low-density amorphous InGaZnO$_4$ (5.24 g/cm³), O atom (bonded to 2 In and 2 Zn; 3.84 Å from the defect) at an O vacancy holding two H (charge +2; as one H on metal and a hydroxyl; the missing O was bonded to 2 Ga and 1 Zn; nearest metals Ga at 1.9 Å, Ga at 1.9 Å, Zn at 2.6 Å, In at 3.6 Å and Ga at 3.8 Å) | r2SCAN meta-GGA (remark: such values missed their lab check; a learned potential made the glass) | nuclear quadrupole coupling constant C_Q of ¹⁷O -1.39 MHz | quadrupolar asymmetry 0.81